First-principles data

- a-Si3N4 with 4.3 NH2/nm² and 4.3 NH/nm², H2 adsorbed on a full inhibitor layer of butanoic acid (bound by nPrCOOH + NH2* → C4H7O2* + NH3; 4.3 per nm²), 1.16 nm² cell: ωB97M-V//r²SCAN+rVV10 (remark: r2SCAN+rVV10 missed its lab check on layers' densities and losses; one patch of a glass that a learned potential made; the slab has a lower form) adsorption energy for molecular (undissociated) adsorption, negative if favourable -0.10 eV
- the reaction H2* + F* → HF* + H* on Ir(111): RPBE//rev-vdW-DF2 (remark: not checked against measurements) reaction energy with each species adsorbed separately -0.93 eV
- α-quartz SiO2(0001) with 9.7 F per nm², etch step (*O)2SiF2 + CF2(g) → (*O)SiF2-CF2-*O (CF2 inserting into the Si-O back bond), 1.44 nm² cell: transition-state theory on HSE06-D3(BJ)//r²SCAN+rVV10 (remark: r2SCAN+rVV10 missed its lab check on barriers) log10(r/s⁻¹) for barrier crossing per vacant site from the gas at 1 Torr and 25 °C -11.6, log10(r/s⁻¹) for barrier crossing per vacant site from the gas at 1 Torr and 250 °C -6.4, log10(r/s⁻¹) for barrier crossing per vacant site from the gas at 1 Torr and 600 °C -3.5, log10 of the rate constant in s⁻¹ for reaction from the adsorbed state at 25 °C -3.7, log10 of the rate constant in s⁻¹ for reaction from the adsorbed state at 250 °C 2.4
- hydroxylated monoclinic ZrO2(-111), with 4.5 bridging OH per nm², etch step HBr(g) → Br (on 1 Zr) + H (on 1 O) (HBr splitting its H-Br bond, starting over Zr and O), 1.33 nm² cell: r²SCAN+rVV10 (remark: not checked against measurements; no saddle was found) activation energy Ea referenced to the path's starting point 0.00 eV
- carbon (space group No. 227), in tension along [210], other stresses relaxed: PBEsol (remark: the same calculation in r2SCAN missed its lab check; in r2SCAN an instability sets in before the peak) theoretical tensile strength, taken at the first true-stress peak 130.1 GPa
- gas-phase reaction Ga(Me-amd)3 + H2O → Ga(OH)(Me-amd)2 + HMe-amd, Me-amd: N,N'-dimethylacetamidinato: transition-state theory on PBE0-D3(BJ) (remark: not checked against measurements; the saddle lies below the separated products; the reactants first form a complex; the barrier from the reactants' complex may be much higher) decadic logarithm of the rate per molecule (s⁻¹) at T = 200 °C with 100 Pa of the co-reactant 5.6, decadic logarithm of the rate per molecule (s⁻¹) at T = 300 °C with 100 Pa of the co-reactant 4.7, decadic logarithm of the rate per molecule (s⁻¹) at T = 400 °C with 100 Pa of the co-reactant 4.0
- the reaction Ru(chd)(CO)3* → Ru(CO)3* + chd* on Ru(0001) precovered with 1.3 chd per nm², 1.59 nm² cell, chd: 1,3-cyclohexadiene: harmonic transition-state theory on rev-vdW-DF2 (remark: this method missed its lab check on clean surfaces' barriers; the search may have missed a lower arrangement of the layer; may be too fast, as any rise to the separated fragments isn't counted) log10 of the forward rate constant in s⁻¹ at 200 °C 2.4, log10 of the forward rate constant in s⁻¹ at 300 °C 4.5, log10 of the forward rate constant in s⁻¹ at 400 °C 6.0, log10 of the unblocked reaction probability per gas-surface encounter at 300 °C (no blocking by the layer) 0.0
- InGaZnO4 quenched into the amorphous state at 270 K ps⁻¹, O atom (bonded to 1 In and 2 Ga; 3.24 Å from the defect) at interstitial H (charge -1; as a hydroxyl; nearest metals Ga at 2.3 Å, Ga at 2.8 Å, In at 3.3 Å, In at 3.3 Å and In at 3.6 Å): LAK on r²SCAN geometries (remark: such values missed their lab check; a learned potential made the glass; metals trap two of the electrons, and in HSE06 such forms are almost never as stable as charge +1) ¹⁷O quadrupole coupling C_Q (eQV_zz/h) 6.02 MHz